Computed values

* Pca2_1 HfO2:(La,Sc) with 6.25% La and 6.25% Sc on the cation sublattice and 3.12% charge-compensating V_O on the O sublattice, 0 GPa, one Hf28La2Sc2O62 quasirandom supercell, spatially uniform +P to −P switching, cross-plane oxygen motion through Pbcm: DFT (PBEsol) (remark: not checked against measurements) activation barrier for ferroelectric switching 145.7 meV per formula unit, energy difference between the reversed and initial states at fixed dopant positions -4.1 meV per formula unit, spontaneous polarization P_s (half the switched charge along c) 66.3 μC cm⁻²
* wz-AlN:Zn,Ta with 4.17% Zn and 2.08% Ta as percentages of all cation sites, fully relaxed, one Al45Zn2TaN48 SQS, lowest unconstrained polarization switching pathway found for 48 f.u.: DFT (PBEsol) (remark: not checked against measurements) activation barrier for ferroelectric switching 87.8 meV per formula unit
* HfO2 (Pca2₁), (111) thin film, 0% biaxial misfit strain, collective polarization reversal passing through the tetragonal structure: r2SCAN+rVV10 (remark: not checked against measurements) activation barrier for ferroelectric switching 86.2 meV per formula unit, spontaneous polarization P_s (half the switched charge along c) 53.9 μC cm⁻², out-of-plane component of the spontaneous polarization (P_s) 31.5 μC cm⁻²
* polar orthorhombic (Pca21) Hf0.5Zr0.5O2 with Ge on 6.25% of the cation sites, (111) film at -1% biaxial strain, one quasi-random Hf15Zr15Ge2O64 cell, uniform polarization reversal with the polar and spacer layers swapping roles: HSE06 on r2SCAN+rVV10 geometries (remark: not checked against measurements) activation barrier for ferroelectric switching 26.4 meV per formula unit
* polar orthorhombic (Pca21) Hf0.5Zr0.5O2 with Ti on 6.25% of the cation sites, (001) film at -1% biaxial strain, one quasi-random Hf15Zr15Ti2O64 cell, uniform polarization reversal through the tetragonal structure: DFT (LDA) (remark: not checked against measurements) activation barrier for ferroelectric switching 58.7 meV per formula unit, energy difference between the reversed and initial states at fixed dopant positions 2.4 meV per formula unit, spontaneous polarization P_s (half the switched charge along c) 60.4 μC cm⁻²
* polar orthorhombic (Pca21) ZrO2 with C on 6.25% of the cation sites, fully relaxed, one Zr30C2O64 SQS, lowest unconstrained polarization switching pathway found for 32 f.u.: DFT (LDA) (remark: not checked against measurements) activation barrier for ferroelectric switching 58.3 meV per formula unit
* AlN (wurtzite), In content 8.33% of all cation sites, In in alternate (0001) layers only, Al44In4N48 cell at zero stress, most favorable ferroelectric switching path found without constraints in 48 formula units: HSE06 on r2SCAN+rVV10 geometries (remark: not checked against measurements) activation barrier for ferroelectric switching 91.4 meV per formula unit
* polar orthorhombic (Pca21) HfO2 with Ce on 6.25% of the cation sites, (001) film at 0% biaxial strain, one quasi-random Hf30Ce2O64 cell, uniform polarization reversal with the polar and spacer layers swapping roles: DFT (r2SCAN) (remark: not checked against measurements) activation barrier for ferroelectric switching 74.4 meV per formula unit, energy difference between the reversed and initial states at fixed dopant positions 0.0 meV per formula unit, spontaneous polarization P_s (half the switched charge along c) 49.4 μC cm⁻²
* Lu-substituted polar orthorhombic HfO2 with Lu on 6.25% of cation sites and 1.56% of the O sites vacant to compensate it, 0 GPa, one Hf30Lu2O63 quasirandom supercell, spatially uniform +P to −P switching, cross-plane oxygen motion through Pbcm: DFT (r2SCAN) (remark: not checked against measurements) activation barrier for ferroelectric switching 180.6 meV per formula unit, energy difference between the reversed and initial states at fixed dopant positions 2.6 meV per formula unit, spontaneous polarization P_s (half the switched charge along c) 68.3 μC cm⁻²
* wurtzite AlN containing 27.1 at.% scandium relative to total cations, (0001) epitaxial film, biaxial strain of 0%, alloy modelled by one Al35Sc13N48 SQS, spatially uniform P reversal passing through hexagonal BN-like layers: r2SCAN+rVV10 (remark: not checked against measurements) activation barrier for ferroelectric switching 273.6 meV per formula unit, energy difference between the reversed and initial states at fixed dopant positions 3.0 meV per formula unit
* polar orthorhombic (Pca21) ZrO2 with La on 3.12% of the cation sites and F on 1.56% of the anion sites, stress-free, one quasi-random Zr31LaO63F cell, uniform polarization reversal with the polar and spacer layers swapping roles: r2SCAN+rVV10 (remark: not checked against measurements) activation barrier for ferroelectric switching 46.0 meV per formula unit, energy difference between the reversed and initial states at fixed dopant positions 14.7 meV per formula unit, spontaneous polarization P_s (half the switched charge along c) 51.5 μC cm⁻²
* polar orthorhombic (Pca21) Hf0.5Zr0.5O2 with Gd on 6.25% of the cation sites and compensating vacancies on 1.56% of the O sites, (001) film at 0% biaxial strain, one quasi-random Hf15Zr15Gd2O63 cell, uniform polarization reversal with the polar and spacer layers swapping roles: DFT (LDA) (remark: not checked against measurements) activation barrier for ferroelectric switching 45.7 meV per formula unit, energy difference between the reversed and initial states at fixed dopant positions 20.3 meV per formula unit, spontaneous polarization P_s (half the switched charge along c) 50.9 μC cm⁻²
* wurtzite ZnO with Mg on 50% of the cation sites, (0001) film at +2% biaxial strain, one quasi-random Zn24Mg24O48 cell, uniform polarization reversal through the layered hexagonal structure: DFT (PBEsol) (remark: not checked against measurements) activation barrier for ferroelectric switching 73.4 meV per formula unit, energy difference between the reversed and initial states at fixed dopant positions 0.0 meV per formula unit
* ZrO2 (Pca2₁), (111) thin film, +2% biaxial misfit strain, collective polarization reversal passing through the tetragonal structure: DFT (LDA) (remark: not checked against measurements) activation barrier for ferroelectric switching 28.4 meV per formula unit, spontaneous polarization P_s (half the switched charge along c) 51.2 μC cm⁻²
* Al-substituted polar orthorhombic HfO2 with Al on 6.25% of cation sites and 1.56% of the O sites vacant to compensate it, (001) layer under equibiaxial strain of -1%, one Hf30Al2O63 special quasi-random cell, domain-wall-free switching through Pbcm with oxygen displaced across the cation layers: DFT (PBEsol) (remark: not checked against measurements) activation barrier for ferroelectric switching 148.1 meV per formula unit, energy difference between the reversed and initial states at fixed dopant positions 12.7 meV per formula unit, spontaneous polarization P_s (half the switched charge along c) 70.4 μC cm⁻²
* polar orthorhombic (Pca21) HfO2 with Ti on 6.25% of the cation sites, (111) layer under equibiaxial strain of -3%, one Hf30Ti2O64 special quasi-random cell, domain-wall-free switching with interchange of spacer and polar sublayers: r2SCAN+rVV10 (remark: not checked against measurements) activation barrier for ferroelectric switching 44.2 meV per formula unit, energy difference between the reversed and initial states at fixed dopant positions 0.0 meV per formula unit, spontaneous polarization P_s (half the switched charge along c) 61.3 μC cm⁻², out-of-plane component of the spontaneous polarization (P_s) 37.0 μC cm⁻²
* wurtzite GaN containing 8.33 at.% gadolinium relative to total cations, (0001) epitaxial film, biaxial strain of 0%, alloy modelled by one Ga44Gd4N48 SQS, spatially uniform P reversal passing through hexagonal BN-like layers: DFT (r2SCAN) (remark: not checked against measurements) activation barrier for ferroelectric switching 503.8 meV per formula unit, energy difference between the reversed and initial states at fixed dopant positions 0.5 meV per formula unit
* Fe-substituted polar orthorhombic Hf0.5Zr0.5O2 with Fe on 18.8% of cation sites and 4.69% of the O sites vacant to compensate it, stress-free, one SQS (Hf13Zr13Fe6O61), homogeneous switching, polar layers become spacers and spacers become polar: DFT (LDA) (remark: not checked against measurements; an electronic state is unsure) activation barrier for ferroelectric switching 61.2 meV per formula unit, energy difference between the reversed and initial states at fixed dopant positions 45.6 meV per formula unit
* wurtzite Al0.67Sc0.33N containing 8.33 at.% indium relative to total cations, zero stress, single Al28Sc16In4N48 SQS, homogeneous polarization switching via the nonpolar h-BN-like phase: DFT (r2SCAN) (remark: not checked against measurements) activation barrier for ferroelectric switching 112.1 meV per formula unit, energy difference between the reversed and initial states at fixed dopant positions 3.7 meV per formula unit, spontaneous polarization P_s (half the switched charge along c) 110.9 μC cm⁻²
* Gd-substituted polar orthorhombic ZrO2 with Gd on 6.25% of cation sites and 1.56% of the O sites vacant to compensate it, (001) film, biaxial strain ε = -3%, one Zr30Gd2O63 quasirandom cell, lowest-lying unconstrained +P to −P path found, 32 f.u.: r2SCAN+rVV10 (remark: not checked against measurements; the path passes a structure below both polar states) activation barrier for ferroelectric switching 21.8 meV per formula unit
* w-AlN with 18.8% Si and 6.25% compensating vacancies on the cation sublattice, fully relaxed, one Al36Si9N48 SQS, lowest unconstrained polarization switching pathway found for 48 f.u.: DFT (LDA) (remark: not checked against measurements) activation barrier for ferroelectric switching 76.8 meV per formula unit
* wurtzite Al0.75Sc0.25N with Gd on 12.5% of the cation sites, stress-free, one quasi-random Al30Sc12Gd6N48 cell, uniform polarization reversal through the layered hexagonal structure: HSE06 on r2SCAN+rVV10 geometries (remark: not checked against measurements) activation barrier for ferroelectric switching 134.0 meV per formula unit
* wurtzite ZnO with Sc on 4.17% of the cation sites and compensating vacancies on 2.08% of the cation sites, stress-free, one quasi-random Zn45Sc2O48 cell, uniform polarization reversal through the layered hexagonal structure: HSE06 on r2SCAN+rVV10 geometries (remark: not checked against measurements) activation barrier for ferroelectric switching 98.6 meV per formula unit
* AlN (wurtzite), Y content 8.33% of all cation sites, Y in alternate (0001) layers only, Al44Y4N48 cell at zero stress, most favorable ferroelectric switching path found without constraints in 48 formula units: DFT (PBEsol) (remark: not checked against measurements) activation barrier for ferroelectric switching 80.2 meV per formula unit
* polar orthorhombic (Pca21) ZrO2 with Ge on 3.12% of the cation sites and uncompensated vacancies on 1.56% of the O sites, stress-free, one quasi-random Zr31GeO63 cell, uniform polarization reversal with the polar and spacer layers swapping roles: DFT (PBEsol) (remark: not checked against measurements) activation barrier for ferroelectric switching 43.7 meV per formula unit, energy difference between the reversed and initial states at fixed dopant positions 18.4 meV per formula unit, spontaneous polarization P_s (half the switched charge along c) 49.6 μC cm⁻²
* polar orthorhombic (Pca21) ZrO2 with Y on 12.5% of the cation sites and F on 6.25% of the anion sites, stress-free, one quasi-random Zr28Y4O60F4 cell, uniform polarization reversal with oxygen crossing the cation planes, through Pbcm: r2SCAN+rVV10 (remark: not checked against measurements) activation barrier for ferroelectric switching 126.2 meV per formula unit, energy difference between the reversed and initial states at fixed dopant positions 2.1 meV per formula unit, spontaneous polarization P_s (half the switched charge along c) 63.2 μC cm⁻²
* wurtzite Ga0.75Sc0.25N containing 16.7 at.% indium relative to total cations, zero stress, single Ga28Sc12In8N48 SQS, homogeneous polarization switching via the nonpolar h-BN-like phase: r2SCAN+rVV10 (remark: not checked against measurements) activation barrier for ferroelectric switching 242.9 meV per formula unit, energy difference between the reversed and initial states at fixed dopant positions 1.7 meV per formula unit, spontaneous polarization P_s (half the switched charge along c) 117.4 μC cm⁻²
* wurtzite Al0.75Sc0.25N containing 8.33 at.% boron relative to total cations, (0001) epitaxial film, biaxial strain of +3%, alloy modelled by one Al32Sc12B4N48 SQS, spatially uniform P reversal passing through hexagonal BN-like layers: DFT (LDA) (remark: not checked against measurements) activation barrier for ferroelectric switching 77.2 meV per formula unit, energy difference between the reversed and initial states at fixed dopant positions 10.7 meV per formula unit
* polar orthorhombic (Pca21) ZrO2 with Ti on 6.25% of the cation sites, (001) layer under equibiaxial strain of -3%, one Zr30Ti2O64 special quasi-random cell, domain-wall-free switching with interchange of spacer and polar sublayers: DFT (PBEsol) (remark: not checked against measurements) activation barrier for ferroelectric switching 46.9 meV per formula unit, energy difference between the reversed and initial states at fixed dopant positions 0.0 meV per formula unit, spontaneous polarization P_s (half the switched charge along c) 65.7 μC cm⁻²
* Mg-substituted polar orthorhombic ZrO2 with Mg on 3.12% of cation sites and 1.56% of the O sites vacant to compensate it, (001) thin film, in-plane biaxial strain -1%, one Zr31MgO63 quasirandom supercell, homogeneous ferroelectric switching with the path passing through the tetragonal polymorph: DFT (PBEsol) (remark: not checked against measurements) activation barrier for ferroelectric switching 31.3 meV per formula unit, energy difference between the reversed and initial states at fixed dopant positions 7.9 meV per formula unit, spontaneous polarization P_s (half the switched charge along c) 53.1 μC cm⁻²
* Hf0.5Zr0.5O2 (polar orthorhombic, No. 29) doped with Lu and Ta on 3.12% and 3.12% of the cation sites respectively, fully relaxed, one Hf15Zr15LuTaO64 SQS, lowest unconstrained polarization switching pathway found for 32 f.u.: HSE06 on r2SCAN+rVV10 geometries (remark: not checked against measurements) activation barrier for ferroelectric switching 52.7 meV per formula unit
* HfO2 (polar orthorhombic, No. 29) doped with In and Nb on 3.12% and 3.12% of the cation sites respectively, fully relaxed, one Hf30InNbO64 SQS, lowest unconstrained polarization switching pathway found for 32 f.u.: DFT (r2SCAN) (remark: not checked against measurements) activation barrier for ferroelectric switching 64.1 meV per formula unit